First-principles data

Formula & System & Theory & Remark & Result \\
\hline
free-standing ($\bar{1}$01) slab of monoclinic (P21/c) HfO$_{2}$ with 8 cation layers & with 1 H2O taken up on each face per 35 Å² cell & r²SCAN+rVV10 & not checked against measurements; sensitive to the arrangement of H & magnitude of the difference between its faces' vacuum levels 0.01 eV; change in ionisation energy from the bare film (from the bulk band edge, mean of both faces) -0.05 eV \\
free-standing ZrO$_{2}$ slab (parent phase: polar orthorhombic Pca21, orientation: (010), cation layers: 6) & polar axis c, with 1 HF taken up on each face per 27 Å² cell & PBEsol on r²SCAN+rVV10 geometries & not checked against measurements; sensitive to the arrangement of H & magnitude of the difference between its faces' vacuum levels 0.00 eV \\